{"formula": "Ni3Si", "sg": "Pm-3m", "case": "Ge on Si's site, rich limits set by the pure elements or spontaneous vacancies, ignoring other compounds", "xc": "optB86b-vdW on r2SCAN geometries", "remark": "not checked against measurements", "Ge impurity formation energy in the Ni-rich limit, referenced to bulk Ge [eV]": -1.14, "Ge impurity formation energy in the Si-rich limit, referenced to bulk Ge [eV]": 0.66}
{"formula": "the reaction Co(acac)2(g) → Co(s) + 3 C2H4(g) + 4 CO(g) + H2(g)", "case": "acac: acetylacetonate", "xc": "ωB97M-V with measured sublimation enthalpies", "remark": "this method missed its lab check", "ΔH_298K for the reaction [eV]": 5.04}
{"formula": "α-cristobalite SiO2(101) surface with 4.9 single silanol groups per nm²", "case": "band of the wag of NH2 bonded to Hf and N (mixed with the bend of OH bonded to Hf and Si; one mode per cell) at the reacting site after the step O-HfCl3* + N2H4 → O-HfCl2(NHNH2)* + HCl (earlier: HfCl4 binds at O-H and loses Cl as HCl), 1.6 nm² cell", "xc": "rev-vdW-DF2", "remark": "such values missed their lab check in r2SCAN+rVV10; the product may have lower forms", "harmonic frequency [cm-1]": 1030}
{"formula": "otherwise H-covered diamond(110)", "case": "reaction CH3* + H* → CH4(g) (recombinative desorption) at two bonded surface atoms (C-CH3 and C-H), 1.07 nm² cell", "xc": "rev-vdW-DF2//r2SCAN+rVV10", "remark": "r2SCAN+rVV10 missed its lab check on barriers; a higher saddle may lie on the way; the saddle covers only part of the step", "activation barrier from the start of the path [eV]": 2.97, "backward barrier from the adsorbed products [eV]": 1.21}
{"formula": "polar orthorhombic (Pca21) Hf0.5Zr0.5O2 with Ba on 3.12% of the cation sites and compensating vacancies on 1.56% of the O sites", "case": "clamped to the polar phase's (001) plane at +2% biaxial strain, in its own lowest orientation, one quasi-random Zr16Hf15BaO63 cell", "xc": "r2SCAN+rVV10", "remark": "not checked against measurements", "pseudocubic lattice parameter, shortest axis [Å]": 4.991, "pseudocubic lattice parameter bpc, with apc ≤ bpc ≤ cpc [Å]": 5.143, "longest pseudocubic lattice parameter [Å]": 5.377}
{"formula": "Zn2SnO4 (P4122) with Ga at 3.1×10²¹ cm⁻³ on 12.5% of Zn sites", "case": "periodic array of neutral dopants, site beside 6 O, at the undoped r2SCAN lattice, site symmetry 2, no spin-orbit coupling", "xc": "LAK on r2SCAN geometries", "remark": "not checked against measurements; another form is close in energy, and other methods may prefer it; the valence band edge is ill-defined", "doping-induced shift of the lowest sublevel of the split valence band edge [eV]": -1.135, "spectral weight of the lowest sublevel of the split valence band edge [%]": 11, "shift caused by doping in the second lowest of the levels split from the top of the valence band [eV]": -0.094, "SW of the 2nd-lowest VBM sublevel [%]": 49, "doping-induced shift of the third-lowest level into which the valence band edge splits [eV]": 0.055, "SW of the third-lowest valence-band-edge sublevel [%]": 26}
{"formula": "interstitial Ag in Si-rich a-SiN:H (13 at.% H)", "case": "charge 0, mean over cells' lowest sites", "xc": "r2SCAN+rVV10 on r2SCAN geometries", "remark": "not checked against measurements; the glass is a bond-switching model; the guest binds to a flaw of the glass in some cells", "incorporation energy with respect to bulk Ag [eV]": 1.82, "formation energy with μ_Ag set to the energy of an isolated Ag atom [eV]": -1.35}
{"formula": "reaction 5 Ti(CH3CH(CH3)O)4(g) + 3 SiH4(g) → Ti5Si3(s) + 20 CH3C(CH3)O(g) + 16 H2(g)", "xc": "ωB97M(2) with measured sublimation enthalpies and rev-vdW-DF2's formation energy of the solid", "remark": "the same calculation in ωB97M-V missed its lab check", "ΔH_298K for the reaction [eV]": 25.44}
{"formula": "a-In–Ga–Zn–O with cation ratio In:Ga:Zn = 2:1:3", "case": "O atom (neighbours Ga at 1.91 Å (which has 4 O), Zn at 1.96 Å (4 O), Zn at 2.04 Å (4 O), Zn at 2.07 Å (4 O); 2.21 Å from the defect) at an O vacancy (charge +2; the missing O was bonded to 2 Ga and 2 Zn; nearest metals Ga at 2.1 Å, Zn at 2.2 Å, Zn at 2.4 Å, Ga at 2.4 Å and Zn at 3.2 Å)", "xc": "r2SCAN with a full core hole", "remark": "such values missed their lab check; a learned potential made the glass", "O K-edge onset energy relative to that of the same atom in the defect-free cell [eV]": 0.17, "O K-edge XANES centroid shift (same atom, with defect minus without) [eV]": 0.21}
{"formula": "InGaZnO4 with an amorphous structure", "case": "Zn atom (bonded to 3 O; to 4 O without the defect; 1.82 Å from the defect) at an O vacancy holding one H (charge -1; as H on metal; the missing O was bonded to 1 Ga and 3 Zn; nearest metals Zn at 1.6 Å, Zn at 1.8 Å, Ga at 1.9 Å, Zn at 2.0 Å and In at 3.4 Å)", "xc": "r²SCAN", "remark": "such values missed their lab check; a learned potential made the glass; metals trap two of the electrons, and in HSE06 such forms are almost never as stable as charge +1", "⁶⁷Zn NMR quadrupolar coupling parameter C_Q [MHz]": -15.4, "electric field gradient asymmetry parameter": 0.29}
{"formula": "AlH3I* → AlH2I* + H*, Al/Cu-terminated η2-CuAl(001), axes b < c < a", "xc": "r2SCAN+rVV10//rev-vdW-DF2", "remark": "this method puts whole depositions too far uphill", "ΔE of reaction with adsorbates at infinite separation [eV]": 0.34}
{"formula": "amorphous In-Zn mixed oxide with a molar In-to-Zn ratio of 5:1", "case": "O atom (bonded to 3 In; to 4 In without the defect; 2.92 Å from the defect) at an O vacancy (charge +2; the missing O was bonded to 3 In; nearest metals In at 2.3 Å, In at 2.5 Å, In at 3.2 Å, In at 3.6 Å and In at 3.7 Å)", "xc": "LAK on r2SCAN geometries", "remark": "such values missed their lab check; a learned potential made the glass; includes a lasting rearrangement of the glass", "oxygen-17 quadrupolar coupling C_Q [MHz]": 3.34}